{"compound": "BaIn4Ga2", "space_group": "Cmmm", "method": "r2SCAN", "Im ε_inter at ħω = 0.5 eV": 96, "Im ε_inter at ħω = 0.75 eV": 64, "Im ε_inter at ħω = 1 eV": 61, "Im ε_inter at ħω = 1.25 eV": 53, "Im ε_inter at ħω = 1.5 eV": 38, "Im ε_inter at ħω = 2 eV": 26}
{"compound": "monoclinic calcium palladium phosphide CaPd3P2", "space_group": "C2/m, no. 12", "method": "r2SCAN", "Im ε_inter at ħω = 0.5 eV": 67, "Im ε_inter at ħω = 0.75 eV": 45, "Im ε_inter at ħω = 1 eV": 38, "Im ε_inter at ħω = 1.25 eV": 30, "Im ε_inter at ħω = 1.5 eV": 19, "Im ε_inter at ħω = 2 eV": 9.2}
{"compound": "orthorhombic intermetallic FeCo3", "space_group": "Immm, no. 71", "method": "r2SCAN", "Im ε_inter at ħω = 3 eV": 19, "Im ε_inter at ħω = 5 eV": 4.4}
{"compound": "orthorhombic intermetallic Sc3Cu3Zn8", "space_group": "Immm, no. 71", "method": "r2SCAN", "Im ε_inter at ħω = 3 eV": 8.5, "Im ε_inter at ħω = 5 eV": 8.4}
{"compound": "cubic intermetallic HfRhIrIn", "space_group": "F-43m, no. 216", "method": "r2SCAN", "Im ε_inter at ħω = 0.5 eV": 42, "Im ε_inter at ħω = 0.75 eV": 23, "Im ε_inter at ħω = 1 eV": 21, "Im ε_inter at ħω = 1.25 eV": 13, "Im ε_inter at ħω = 1.5 eV": 15, "Im ε_inter at ħω = 2 eV": 17}
{"compound": "monoclinic intermetallic Ba5Sn4", "space_group": "C2/m, no. 12", "method": "r2SCAN", "Im ε_inter at ħω = 0.5 eV": 9.7, "Im ε_inter at ħω = 0.75 eV": 6.3, "Im ε_inter at ħω = 1 eV": 11, "Im ε_inter at ħω = 1.25 eV": 13, "Im ε_inter at ħω = 1.5 eV": 15, "Im ε_inter at ħω = 2 eV": 13}
{"compound": "orthorhombic intermetallic Sr2Pt2Sn", "space_group": "Immm, no. 71", "method": "r2SCAN", "Im ε_inter at ħω = 3 eV": 9.8, "Im ε_inter at ħω = 5 eV": 5.9}
{"compound": "Sr2Al7", "space_group": "P-3m1", "method": "r2SCAN", "Im ε_inter at ħω = 0.5 eV": 80, "Im ε_inter at ħω = 0.75 eV": 60, "Im ε_inter at ħω = 1 eV": 48, "Im ε_inter at ħω = 1.25 eV": 41, "Im ε_inter at ħω = 1.5 eV": 37, "Im ε_inter at ħω = 2 eV": 30}
{"compound": "cubic intermetallic HfFe4Ag", "space_group": "F-43m, no. 216", "method": "r2SCAN", "Im ε_inter at ħω = 3 eV": 13, "Im ε_inter at ħω = 5 eV": 8.7}
{"compound": "tetragonal magnesium zirconium titanium carbide MgZr2TiC", "space_group": "P4/mmm, no. 123", "method": "r2SCAN", "Im ε_inter at ħω = 0.5 eV": 50, "Im ε_inter at ħω = 0.75 eV": 20, "Im ε_inter at ħω = 1 eV": 24, "Im ε_inter at ħω = 1.25 eV": 22, "Im ε_inter at ħω = 1.5 eV": 22, "Im ε_inter at ħω = 2 eV": 18}
{"compound": "cubic Zr4CN3", "space_group": "Pm-3m, no. 221", "method": "r2SCAN", "Im ε_inter at ħω = 3 eV": 2.7, "Im ε_inter at ħω = 5 eV": 8.3}
{"compound": "hexagonal Ti8C3N", "space_group": "P6_3mc, no. 186", "method": "r2SCAN", "Im ε_inter at ħω = 0.5 eV": 68, "Im ε_inter at ħω = 0.75 eV": 49, "Im ε_inter at ħω = 1 eV": 31, "Im ε_inter at ħω = 1.25 eV": 32, "Im ε_inter at ħω = 1.5 eV": 25, "Im ε_inter at ħω = 2 eV": 15}
{"compound": "hexagonal intermetallic Mg2Zn", "space_group": "P-62m, no. 189", "method": "r2SCAN", "Im ε_inter at ħω = 3 eV": 5.4, "Im ε_inter at ħω = 5 eV": 1.1}
{"compound": "tetragonal barium palladium silicide BaPd4Si4", "space_group": "I4/m, no. 87", "method": "r2SCAN", "Im ε_inter at ħω = 3 eV": 17, "Im ε_inter at ħω = 5 eV": 7.0}
{"compound": "tetragonal intermetallic BaIn4Ga3", "space_group": "P4/mmm, no. 123", "method": "r2SCAN", "Im ε_inter at ħω = 3 eV": 17, "Im ε_inter at ħω = 5 eV": 3.3}
{"compound": "hexagonal titanium germanide Ti2Ge", "space_group": "P-62m, no. 189", "method": "r2SCAN", "Im ε_inter at ħω = 0.5 eV": 44, "Im ε_inter at ħω = 0.75 eV": 26, "Im ε_inter at ħω = 1 eV": 33, "Im ε_inter at ħω = 1.25 eV": 40, "Im ε_inter at ħω = 1.5 eV": 34, "Im ε_inter at ħω = 2 eV": 15}
{"compound": "tetragonal lanthanum tin oxide La6Sn3O2", "space_group": "I4/mmm, no. 139", "method": "r2SCAN", "Im ε_inter at ħω = 0.5 eV": 25, "Im ε_inter at ħω = 0.75 eV": 16, "Im ε_inter at ħω = 1 eV": 18, "Im ε_inter at ħω = 1.25 eV": 14, "Im ε_inter at ħω = 1.5 eV": 16, "Im ε_inter at ħω = 2 eV": 12}
{"compound": "orthorhombic titanium niobium boride Ti4NbB6", "space_group": "Cmmm, no. 65", "method": "r2SCAN", "Im ε_inter at ħω = 0.5 eV": 43, "Im ε_inter at ħω = 0.75 eV": 31, "Im ε_inter at ħω = 1 eV": 27, "Im ε_inter at ħω = 1.25 eV": 25, "Im ε_inter at ħω = 1.5 eV": 25, "Im ε_inter at ħω = 2 eV": 20}
{"compound": "CaMgAuAl", "space_group": "C2/m", "method": "r2SCAN", "Im ε_inter at ħω = 3 eV": 11, "Im ε_inter at ħω = 5 eV": 3.4}
{"compound": "orthorhombic intermetallic YPt2In5", "space_group": "Immm, no. 71", "method": "r2SCAN", "Im ε_inter at ħω = 3 eV": 14, "Im ε_inter at ħω = 5 eV": 6.6}
{"compound": "tetragonal intermetallic VCoRu2", "space_group": "P4/mmm, no. 123", "method": "r2SCAN", "Im ε_inter at ħω = 3 eV": 27, "Im ε_inter at ħω = 5 eV": 8.0}
{"compound": "Ca4PdPt", "space_group": "P4/mmm", "method": "r2SCAN", "Im ε_inter at ħω = 0.5 eV": 17, "Im ε_inter at ħω = 0.75 eV": 27, "Im ε_inter at ħω = 1 eV": 31, "Im ε_inter at ħω = 1.25 eV": 34, "Im ε_inter at ħω = 1.5 eV": 30, "Im ε_inter at ħω = 2 eV": 14}
{"compound": "orthorhombic sodium barium arsenide NaBaAs2", "space_group": "Pnma, no. 62", "method": "r2SCAN+rVV10", "Im ε_inter at ħω = 0.5 eV": 2.5, "Im ε_inter at ħω = 0.75 eV": 1.9, "Im ε_inter at ħω = 1 eV": 1.9, "Im ε_inter at ħω = 1.25 eV": 3.5, "Im ε_inter at ħω = 1.5 eV": 3.4, "Im ε_inter at ħω = 2 eV": 2.4}
{"compound": "orthorhombic scandium carbide ScC", "space_group": "Pnma, no. 62", "method": "r2SCAN", "Im ε_inter at ħω = 3 eV": 5.5, "Im ε_inter at ħω = 5 eV": 8.1}